Simulation summary

Q: What does r2SCAN give for a dilute W solute in Ti4CN3 in R-3m?
A: The enthalpy of solution of W is 0.49 eV, the ΔH_sol(W) at saturation is 0.85 eV and the ΔV per W atom is 0.9 Å³.